Calculated properties

Crystal; Space group; Case; measured; Theory; Remark; Result
Bi₂Te₂S; R3̄m, rhombohedral; freestanding sheet, 3 layers; -; r2SCAN+D4; -; hole mass (harmonic mean over directions) 0.532 m_e
ZrSnS₂Se₂; P2/m, monoclinic; -; -; LDA; -; bulk modulus 41 GPa
SrCaSi; Pnma; (001) surface, 13.5 Å film; -; PBEsol; -; surface energy 0.71 J/m²
TaMoCN; P3m1, trigonal; (112̄0) facet, 5.9 Å film; -; SevenNet-l3i5 (machine-learned potential); -; surface energy 1.57 J/m²
TiW₇; Cmmm, orthorhombic; (010) facet, 8.9 Å film; -; EAM (force field); -; surface energy 2.40 J/m²
NbS2; R-3m; -; NbS2 (2H, P63/mmc): band gap 0 eV (a metal, no gap); LDA+SOC; -; computed band gap 0.00 eV
Cr₂AlAs; P2₁, monoclinic; -; -; PBE; doubtful: it includes the strain energy of another functional's geometry; formation energy -0.02 eV per atom
TaNbC₂; P6̄m2, hexagonal; neutral Ta self-interstitial, 32-atom cell; -; PBE; -; density of states within about 0.4 eV of the Fermi level 0.384 states/eV per atom
InGaPAs; I2₁2₁2₁, orthorhombic; substitutional Se on the As site, 1 in 8; -; PBE+D3; doubtful: it includes the strain energy of another functional's geometry; substitution energy 0.18 eV
Ga3Al2AsSb4; Cm; (010) surface, 4.3 Å film; -; PBEsol; -; "mean distance to the nearest neighbour 2.539 Å; distance between the film's outermost nuclei 2.959 Å; shortest distance between two atoms 2.416 Å"
Co; Fm3̄m, cubic; (111) facet, 16.0 Å film; bulk Co (A1, Fm-3m): band gap 0 eV (metallic, no gap); PBEsol; -; computed band gap 0.00 eV
TaNbSe₂Te₂; P6̄m2, hexagonal; substitutional Bi on the Se site, 1 in 8; -; LDA; doubtful: it includes the strain energy of another functional's geometry; substitution energy 2.05 eV
bcc Ta; -; (110) facet, 13.9 Å film; -; PBEsol; -; density of states within about 0.2 eV of the Fermi level 1.271 states/eV per atom
GeSb₂Se₂Te₂; R3m, rhombohedral; neutral Te-site vacancy (next to 3 Sb), 28-atom cell, from the pure elements; -; optB88-vdW; -; formation energy 1.48 eV
Mo₂S₃Se; Pm, monoclinic; neutral Se-site vacancy, 36-atom cell, from the pure elements; -; r2SCAN+D3(BJ)-ATM; -; formation energy 2.71 eV
ZrWC; P3m1; -; -; LDA; -; computed band gap 0.00 eV